First-principles data

Task: estimate the PBEsol result for the band of the Ga-O stretch of OH bonded to Ga (one mode per cell) at the reacting site before the step O-H* + O-Si(SiCl3)Cl2* → (O)2Si(SiCl3)Cl* + HCl (earlier: Si2Cl6 binds at O-H and loses Cl as HCl; SiCl3 = trichlorosilyl) on amorphous InGaZnO₄ surface model (OH coverage = 6.9 nm⁻²) (simulation cell of 1.2 nm²) (remark: such values missed their lab check in r2SCAN+rVV10; one small patch, and a learned potential made the glass).
Answer: harmonic wavenumber 602 cm⁻¹

Task: estimate the HSE06 result for the Bi-C pair (Bi_Ge–C_Ge) in diamond-cubic germanium (space group Fd3̄m) (total magnetic moment 0 μB for q = +1 and 1 μB for q = 0) (remark: from an extrapolated curve; such barriers missed their lab check, and real ones can be far lower).
Answer: E_b,n (classical, CC diagram, q = +1 before capture) 0.06 eV, nonradiative electron capture barrier in the Marcus approximation, charge state +1 before capture 0.01 eV, classical activation energy for hole capture at charge 0, from the CC diagram 0.01 eV and Marcus barrier for hole capture in charge state 0 0.04 eV

Task: estimate the r²SCAN+rVV10 result for the reaction Zr(NH2)2* + 2 F* → ZrF2(NH2)2(g) at the added Zr atom (originally bonded to 6 F) on β-ZrF₄(100) with one extra ZrF₄ unit (cell area 1.54 nm²) (remark: not checked against measurements; a state may be metastable).
Answer: energy required for desorption of the etch product 3.08 eV

Task: estimate the PBEsol on HSE06 geometries result for a Mg dopant on a Si site in 3C-silicon carbide (polytype: 3C, defect charge: +1, total spin: 3/2, approx. defect point group: Td).
Answer: total carbon spin population 2.67 electrons, total magnesium spin population 0.13 electrons and total silicon spin population 0.20 electrons

Task: estimate the r²SCAN molecular dynamics result for one impact of a neutral 50 eV Ar atom on monolayer of MoS2 (incident at 75° from the normal, on a line that passes 1.18 Å from S at the top and 0.63 Å from S at the top, slab at 0 K, depths below the host's highest atom, negative above it) (remark: one trajectory, not a mean).
Answer: total kinetic energy of the slab atoms after 25.9 fs 0.01 eV, total kinetic energy of the slab atoms after 30.1 fs 0.02 eV, total kinetic energy of the slab atoms after 55.6 fs 0.26 eV, total kinetic energy of the slab atoms after 61.7 fs 1.25 eV, total kinetic energy of the slab atoms after 73.4 fs 1.80 eV and total kinetic energy of the slab atoms after 95.6 fs 3.43 eV

Task: estimate the r²SCAN+rVV10 result for the band of the rock of CH3 bonded to N (mixed with the antisymmetric N-C stretch of CH3 bonded to N; the 3rd highest in wavenumber of 3 such; 5 modes per cell) at the reacting site after the step SiMe2(NMe2)2 → SiMe2(NMe2)* + NMe2* on bare monoclinic HfO2(-111) (1.3 nm² cell) (remark: the product may have lower forms).
Answer: fraction of the band's vibrational character from the assigned motion 76 %

Task: estimate the transition-state theory on HSE06-D3(BJ)//r²SCAN+rVV10 with a ωB97M-V cluster correction result for the etch step (*Ge)SiH3 + *Ge-H → *Ge + *Ge + SiH4(g) (SiH4 leaving, with a neighbour's H; once the site has reacted with 2 H2) on Si0.5Ge0.5(100)-(2×1), with one H on each dimer atom (at the Si that starts bonded to H at 1.48, H at 1.48, H at 1.49 and Ge at 2.39 Å, whose 2.39 Å bond breaks, 1.22 nm² cell) (remark: r2SCAN+rVV10 missed its lab check on barriers; one random arrangement of the alloy).
Answer: log₁₀[k(25 °C)/s⁻¹] for the barrier-crossing step -12.8, log₁₀[k(250 °C)/s⁻¹] for the barrier-crossing step -1.3 and log₁₀[k(600 °C)/s⁻¹] for the barrier-crossing step 4.9

Task: estimate the harmonic transition-state theory on RPBE//rev-vdW-DF2 result for SiH₃N(CH₃)₂(ad) → N(CH₃)₂(ad) + SiH₃(ad) on RhSi(011) (MnP prototype, axis lengths b < a < c, Si-terminated) with Si precoverage 12.6 nm⁻² (A = 1.58 nm²) (remark: the surface itself rearranges; the search may have missed a lower arrangement of the layer; DFT didn't follow the whole path).
Answer: log10 of the reverse rate coefficient in s⁻¹ per surface site at 300 °C, for unit coverages of the reacting species 2.1 and log10 of the reactive sticking coefficient at 300 °C -12.7

Task: estimate the RPBE//r²SCAN+rVV10 result for the removal of one surface atom as WOF4(g) on slab of W(110) with preadsorbed O (0.50 ML, 2×1 pattern, threefold hollow positions) and 7.1 F atoms subsequently adsorbed per nm² (cell area 1.13 nm²) (remark: not checked against measurements; a rebuilt layer, which a real surface needn't reach; an upper bound).
Answer: ΔE_rem (minimum over sites found, any ligands supplied by the surface) 1.90 eV

Task: estimate the r²SCAN+rVV10 with PBEsol's Born charges and ε∞ result for a (110)-oriented CaTiO₃/CaHfO₃ perovskite superlattice (1/1 stacking of cation planes, stress-free, space group P21/c, pseudocubic axes a ≤ b, single domain, 0 K, fixed strain) (remark: this method missed its lab check; r2SCAN+rVV10 overestimates undoped CaTiO3's permittivity).
Answer: ε_r (E ⊥ layers, between ±1 MV/cm) 33.2, change in cross-plane polarization from 0 to 1 MV/cm 2.85 μC/cm² and energy storage density at 1 MV/cm perpendicular to the layers 1.42 J/cm³

Q: What does r²SCAN give for polar orthorhombic (Pca21) Hf0.5Zr0.5O2 with Mg on 3.12% of the cation sites and Ta on 6.25% of the cation sites (stress-free, one quasi-random Zr15Hf14Ta2MgO64 cell) (remark: not checked against measurements)?
A: The a is 5.260 Å, the lattice constant b is 5.035 Å and the c lattice parameter is 5.069 Å.

Q: What does r²SCAN give for a Ga atom (neighbours O at 1.86, 1.86 and 1.87 Å; H at 1.53 Å; nearest metal Ga at 2.94 Å; 1.53 Å from the defect) at an O vacancy holding one H (charge -1; as H on metal; the missing O was bonded to 3 Ga; nearest metals Ga at 1.8 Å, Ga at 1.8 Å, Ga at 2.0 Å, Ga at 3.3 Å and Ga at 3.6 Å) in amorphous In-Ga-O with In:Ga = 1:5 (remark: not checked against measurements; a learned potential made the glass; metals trap two of the electrons, and in HSE06 such forms are almost never as stable as charge +1; without the cell's charged background, about 0.2 eV higher per unit of positive charge; with the core hole its sign may differ)?
A: The initial-state Ga 1s core-level binding energy shift relative to the Ga average in the defect-free film is -0.34 eV and the Ga 1s binding energy shift without final-state effects, relative to the same atom in the absence of the defect is -0.24 eV.

Q: What does a collision-limit estimate on CCSD(T)//PBE0-D3(BJ) give for the gas-phase reaction [GaMe2(OAc)]2 → 2 GaMe2(OAc) (remark: not checked against measurements)?
A: The upper bound on log10(k∞/s⁻¹) at 200 °C is 10.3, the upper bound on log10(k∞/s⁻¹) at 300 °C is 11.8 and the upper bound on log10(k∞/s⁻¹) at 400 °C is 12.9.

Q: What does rev-vdW-DF2 give for an ordered monolayer of the thiol C10H5F17S (R-SH → RS* + H*, R = 1H,1H,2H,2H-perfluorodecyl, H* on a surface anion) on bare hexagonal La₂O₃(0001) (remark: this kind of calculation missed its lab check; at one density or more, includes a rearrangement of the surface)?
A: The molecular areal density of lowest energy per molecule (candidates 2.49, 2.99 and 3.74) is 3.74 molecules/nm².

Task: estimate the ωB97X-D3(BJ) result for the transition state of the gas-phase ligand exchange Ir(acac)(cod) + AlCl3 → Ir(cod)Cl + Al(acac)Cl2 (singlet path, step 2 of 2; acac: acetylacetonate, cod: 1,5-cyclooctadiene).
Answer: Al–O separation for the bond created by the reaction 1.86 Å and Mayer bond order (MBO) of the Al–O bond created during the reaction 1.27

Q: What does r²SCAN + T-matrix and Boltzmann transport give for a C dopant on an Al site in corundum (aluminum oxide) (defects of charge -1, no scattering by free electrons or holes, mean over crystal directions) (remark: this method missed its lab check on dopants that give free carriers; the defect's scattering is probably a little low)?
A: The threshold defect concentration (10% decrease in lattice thermal conductivity κ_lat, 300 K) is 3e+19 cm^-3 and the threshold defect concentration (50% decrease in lattice thermal conductivity κ_lat, 300 K) is 5.1e+20 cm^-3.

Task: estimate the RPBE on r²SCAN geometries result for sodium interstitial in amorphous Ti₃₅Al₁₅N₅₀ (relaxation started from the biggest holes in the network, averaged over sites) (remark: the same calculation in r2SCAN missed its lab check; a learned potential made the glass; the glass settled further at some sites; single hops understate the barrier to diffusion).
Answer: smallest single-jump activation barrier 1.81 eV and saddle-point solution energy of the lowest-barrier hop vs. bulk Na 2.52 eV

Task: estimate the rev-vdW-DF2 result for As adatom on free-standing monolayer 2H-WS₂.
Answer: stable charge state at midgap Fermi level 0.00 e

Q: What does r²SCAN ΔSCF on HSE06 geometries give for a Si atom (bonded to 1 H at 1.56 Å and 3 Si at 2.30 to 2.37 Å; bonded to the added H; 2.7 Å into the Si from the interface) at interstitial H (charge +1; 2.2 Å into the Si from the interface) in a stack of Si₃N₄-on-silicon system with (001) substrate orientation (remark: atoms' shifts narrowly missed their lab check; one small model of the interface; the frozen core made Si's shifts 12% too large in test molecules)?
A: The Si 2p binding energy shift with respect to the same atom without the defect is 1.01 eV.

Task: estimate the r²SCAN+rVV10 result for the reaction N-H* + BF3 → N-BF2* + HF (first ligand exchange) on (0001) surface of β-Si₃N₄ covered with NH₂ (6.0 nm⁻²) and NH (6.0 nm⁻²) (simulation cell of area 1.50 nm²).
Answer: TS bond length of the new B-N bond 1.42 Å, saddle-point distance R(N···H) of the bond broken in the reaction 2.32 Å, saddle-point distance R(B···F) of the bond broken in the reaction 1.92 Å and saddle-point imaginary-mode frequency (lower bound) 244 cm⁻¹

Q: What does G0W0@ωB97X-D3(BJ)//ωB97X-D3(BJ) give for gaseous Me2S2 (name: dimethyl disulfide) (remark: not checked against measurements)?
A: The E_B of occupied level 10 (numbered from the HOMO, degenerate levels grouped) is 21.9 eV, the E_B of occupied level 11 (numbered from the HOMO, degenerate levels grouped) is 24.0 eV and the E_B of occupied level 12 (numbered from the HOMO, degenerate levels grouped) is 25.4 eV.

Q: What does r²SCAN give for N on O's site next to S on O's site in β-Ga2O3 (space group C2/m) (in its lowest form at each charge) (remark: not checked against measurements)?
A: The lowest principal elastic dipole moment at charge +1 and E_F = E_v (positive sign: defect expands the lattice) is 4.9 eV, the P_2 (principal elastic dipole components ordered P_1 ≤ P_2 ≤ P_3, positive = expansive), q = +1, E_F = E_VBM is 17.3 eV and the largest principal value of the elastic dipole tensor in charge state +1 with the Fermi level at the VBM (positive for lattice expansion) is 17.7 eV.

Task: estimate the r²SCAN molecular dynamics result for the recoil ejection of H from the surface of Si(110):H (1 H on each outermost Si) (initial kinetic energy 4.133 eV on the highest H atom (1 H-Si bond to the surface), velocity 50° from the outward normal at a random open azimuth, 1.25 nm² cell, 0 K, one trajectory).
Answer: local magnetic moment in the atomic spheres of the H at 3.42 fs 0.00 Bohr magnetons, local magnetic moment in the atomic spheres of the H at 10.81 fs 0.33 Bohr magnetons, local magnetic moment in the atomic spheres of the H at 30.18 fs 0.37 Bohr magnetons, local magnetic moment in the atomic spheres of the H at 50.49 fs 0.38 Bohr magnetons and local magnetic moment in the atomic spheres of the H at 79.04 fs 0.38 Bohr magnetons

Q: What does r²SCAN+rVV10 give for O-exchanged, initially bare NbN(100) (10.3 N nm⁻² replaced) (cell area 0.78 nm²) (remark: a rebuilt layer, which a real surface needn't reach; from a provisional projection)?
A: The avg. ICOHP (Nb–N back bonds, intact), before modification, surface Nb binding 1 added O is -3.12 eV and the avg. ICOHP (Nb–N back bonds, intact), after modification, surface Nb bound to 1 added O is -3.32 eV.